First-principles data

PBEsol ΔSCF on r²SCAN+rVV10 geometries run on (101)-oriented α-cristobalite SiO2 with a single-silanol surface concentration of 4.9 × 10¹⁴ cm⁻², C atom (in C7H12NOZr; bonded to 3 H and N; one of 2 alike) of the adsorbed product of the step O-Zr(C5H5)(NMe2)2* + H2O → O-Zr(C5H5)(NMe2)(OH)* + HNMe2 (earlier: ZrCp(NMe2)3 binds at O-H and loses NMe2 as HNMe2), coverage 0.61 per nm² (remark: its lab check passed, but had no case like this; the product may have lower forms) finished: C 1s XPS binding energy referred to the vacuum level of the surface before adsorption and calibrated to a single measured peak = 291.04 eV
r2SCAN run on near-interface V_O at Si(001)/SiO2, interface model 2, 1.4 Å into the amorphous SiO2 from interface 1, at a site bonded to 2 Si, Fermi level at the VBM of Si, against O2 molecules (remark: one site in one model; not checked against measurements) finished: defect formation energy E_f for q = 0 = 5.01 eV
PBE0-D3(BJ)//ωB97X-D3(BJ) run on the gas-phase dissociative electron attachment e⁻ + WO2I → WO2⁻ + I (remark: not checked against measurements; includes a large, rough spin-orbit shift) finished: thermochemical threshold at 0 K = 1.44 eV
r2SCAN run on amorphous-phase InGaZnO4, Zn atom (bonded to 5 O; to 4 O without the defect; 3.92 Å from the defect) at interstitial H (charge -1; as a hydroxyl; nearest metals Zn at 2.4 Å, Zn at 2.4 Å, Zn at 2.5 Å, In at 2.7 Å and Ga at 2.8 Å) (remark: not checked against measurements; a learned potential made the glass; metals trap two of the electrons, and in HSE06 such forms are almost never as stable as charge +1; includes a lasting rearrangement of the glass; without the cell's charged background, about 0.2 eV higher per unit of positive charge; with the core hole its sign may differ) finished: initial-state Zn 1s core-level binding energy shift relative to the Zn average in the defect-free film = -0.21 eV, Zn 1s binding energy shift without final-state effects, relative to the same atom in the absence of the defect = -0.10 eV
CCSD(T)//ωB97X-D3(BJ) run on gas-phase dissociative ionization e⁻ + SiMe(OH) → SiMe + OH⁺ + 2 e⁻ (remark: not checked against measurements) finished: thermochemical threshold at 0 K = 18.17 eV
r²SCAN+rVV10 run on chlorinated monoclinic HfO2(-111), with 9.2 Cl per nm², reaction Hf* + DME(g) → Hf(DME)* (DME = 1,2-dimethoxyethane) at a top Hf atom (originally bonded to 4 O and 3 Cl), 1.31 nm² cell (remark: not checked against measurements; includes the strain of a crowded layer; may include a rearrangement of the surface) finished: ΔE_uptake of the ligand = -1.42 eV
PBEsol ΔSCF on r²SCAN+rVV10 geometries run on bare, unpassivated (110) RuAl, I atom (bonded to Hf, and to Al and 2 Ru of the surface; one of 2 alike) of intact adsorbed HfI4, coverage 1.00 per nm² (remark: its lab check passed, but had no case like this; partly dissociated, with a bond stretched by over 18%) finished: I 3d5/2 binding energy (referenced to the Fermi level, calibrated to one measured line) = 619.94 eV
r²SCAN+rVV10//rev-vdW-DF2 run on adsorbed OH on Mo(110) with preadsorbed O at 8.0 atoms/nm², 1.12 nm² cell (remark: the same calculation in rev-vdW-DF2 missed its lab check on clean surfaces) finished: formation energy ΔEf with respect to gaseous H2O and H2 = -1.34 eV, E_ads − E_ads(clean surface), positive if weaker = 0.22 eV
PBEsol ΔSCF on r²SCAN+rVV10 geometries run on hydroxylated α-Al2O3(0001), with 15.3 bridging OH per nm², Al atom (in AlCl2; bonded to 2 Cl, and to 3 O of the surface) of the adsorbed product of the step O-H* + AlCl3 → O-AlCl2* + HCl, coverage 0.73 per nm² (remark: its lab check passed, but had no case like this; its calibration, in a metal, may not carry over; the product may have lower forms) finished: Al 2p3/2 XPS binding energy referred to the vacuum level of the surface before adsorption and calibrated to a single measured peak = 78.43 eV
optB88-vdW//rev-vdW-DF2 run on CH3CH(CH3)O(ads) → CH3C(CH3)O(ads) + H(ads) on the W(110) surface (remark: the same calculation in rev-vdW-DF2 missed its lab check) finished: reaction barrier measured from the adsorbed reactant = 0.94 eV
r2SCAN run on Nb2B3 in Cmcm, No. 63 finished: lattice parameter along the a axis = 3.3084 angstrom, b = 19.4911 angstrom, cell parameter along the c axis = 3.1277 angstrom
RPBE ΔSCF on r²SCAN+rVV10 geometries run on Ir(111), with a quarter layer of O in fcc hollows (2×2), Cl atom (bonded to Ta; Cl-Ta 2.28 Å; one of 2 alike) of intact adsorbed TaCl5, coverage 0.98 per nm² (remark: its lab check passed, but had no case like this; at best metastable, as a reacted form is lower; a bond of the surface opens) finished: Cl 2p3/2 binding energy (referenced to the Fermi level, calibrated to one measured line) = 198.27 eV
r2SCAN run on niobium trialuminide (NbAl3) in I4/mmm, No. 139, hydrogen trapped by the niobium vacancy, H next to 4 Al (remark: not checked against measurements) finished: Eb of interstitial H to the vacancy (no ZPE, Eb > 0 for attraction) = 0.20 eV, ZPE-corrected binding energy of interstitial hydrogen to the vacancy (positive for attraction) = 0.25 eV
r²SCAN+rVV10 run on isolated Ni atom on 2×1-reconstructed Si(100) with each dimer atom capped by one H finished: shortest distance to an H atom at the transition state of the lowest-barrier hop = 1.81 angstrom, adatom height at the transition state of the easiest hop, relative to the clean surface's outermost atom = -1.56 angstrom, adatom spin moment magnitude (Hirshfeld) at the lowest-barrier hopping saddle point = 0.00 μ_B
LAK with a full core hole on r²SCAN geometries run on amorphous oxide with a metal composition of In:Ga:Zn = 4:2:3, O atom (neighbours Zn at 1.93 Å (which has 4 O), Zn at 2.06 Å (4 O), Zn at 2.07 Å (4 O), In at 2.18 Å (5 O); 2.58 Å from the defect) at an O vacancy (charge +2; the missing O was bonded to 2 In and 2 Zn; nearest metals In at 2.2 Å, Zn at 2.3 Å, Zn at 2.4 Å, In at 2.5 Å and In at 3.4 Å), 1 eV broadening, energy scale calibrated to ZnO's measured peak (remark: not checked against measurements; a learned potential made the glass) finished: O K-edge XAS peak cross-section (1st of 2 peaks) = 0.99 Mb, O K-edge XAS intensity at the top of peak 2 of 2 (as a cross section) = 0.72 Mb
ωB97M-V//ωB97X-D3(BJ) run on gaseous ReO(NMe2)⁻, anion of: (dimethylamido)oxorhenium finished: multiplicity of the most stable spin state = 2
PBE0-D3(BJ)/SMD//B3LYP-D4 run on oxidative attack of Br2 on the Ga–P bond of the GaCl2(H2O)–PH2 cluster model of GaP in water, 3 further explicit waters, etchant at 1 mol/L, multistep oxidation (remark: this method missed its lab check; in ωB97M-V/SMD it lies below a neighboring minimum, so is no barrier from that side; includes the metal's uptake of water; the metal may hold too few waters) finished: free energy of the second transition state (Ga–P bond breaking) relative to the isolated reactants at 25 °C = -147.0 kJ mol⁻¹
r²SCAN + a Boltzmann size-effect model run on MgCu4In in F-43m, (001) top surface, current in that plane and perpendicular to [110], single crystal with fully diffuse surfaces (remark: not checked against measurements; its bulk resistivity comes from a calculation that missed its lab check) finished: electrical resistivity as a 5 nm thin film at 295 K = 14.9 micro-ohm cm, electrical resistivity as a 10 nm thin film at 295 K = 12.3 micro-ohm cm, electrical resistivity as a 20 nm thin film at 295 K = 10.7 micro-ohm cm
ωB97X-D3(BJ) run on gaseous AsEt2, name: diethylarsenic finished: charge on the As atom from Hirshfeld population analysis (HPA) = 0.10 e, Hirshfeld charge of each ethyl fragment = -0.05 e, Hirshfeld Nα − Nβ for the As atom = 0.86, Hirshfeld spin population on each ethyl ligand = 0.07
HSE06 run on CuAu-ordered GaAlAs2, Cu(Ga), an ordered alloy (remark: may be too deep; this method missed its lab check on levels) finished: emission linewidth at 300 K for electron capture by the -1 charge state = 0.21 eV
r2SCAN run on amorphous oxide with a metal composition of In:Ga:Zn = 1:1:2, O atom (bonded to 2 In and 2 Zn; 3.68 Å from the defect) at an O vacancy holding two H (charge +2; as one H on metal and a hydroxyl; the missing O was bonded to 3 In and 1 Zn; nearest metals Zn at 1.9 Å, In at 2.0 Å, In at 2.3 Å, In at 2.9 Å and Zn at 3.7 Å) (remark: not checked against measurements; a learned potential made the glass; without the cell's charged background, about 0.2 eV higher per unit of positive charge; with the core hole its sign may differ) finished: initial-state O 1s core-level binding energy shift relative to the O average in the defect-free film = -0.08 eV, O 1s binding energy shift without final-state effects, relative to the same atom in the absence of the defect = 0.28 eV
optB88-vdW//rev-vdW-DF2 run on bond scission in MoN(CO)* to give MoN* and CO* on a β-Mo2N(001) slab terminated by Mo and N atoms (remark: this method puts whole depositions too far uphill) finished: reaction energy E_rxn, non-interacting separate adsorbates = 0.06 eV
r2SCAN run on wurtzite AlN in P63mc, Hf on Al's site next to O on N's site, in its lowest form at each charge (remark: not checked against measurements) finished: charge-state transition level (+/0) referenced to the VBM = 3.73 eV, pressure coefficient of the (+1/0) transition level relative to the valence band maximum = 22 meV/GPa, d[EC − ε(+1/0)]/dP = 20 meV/GPa
scalar-relativistic ωB97M-V run on pair of neutral Ge and Os atoms in vacuum, lowest electronic state found, head-on collision, by centre-of-mass energy (remark: not checked against measurements; lacks spin-orbit coupling, which matters here) finished: classical turning point at 1 eV = 1.772 angstrom, classical turning point at 3 eV = 1.710 angstrom, classical turning point at 10 eV = 1.575 angstrom, classical turning point at 30 eV = 1.384 angstrom, classical turning point at 100 eV = 1.128 angstrom